Simulation summary

| Compound | Space group | System | Functional | Work function [eV] | measured |
|---|---|---|---|---|---|
| B20 NiSi | P213 | (001) surface, 8.9 Å film | LDA | 4.9 | NiSi (Pnma): work function = 4.82 eV |
| bcc W | - | (110) facet, 9.0 Å thick | revPBE | 4.5 | work function = 5.3 eV (single crystal, (110) face, approximate consensus of macroscopic specimens) |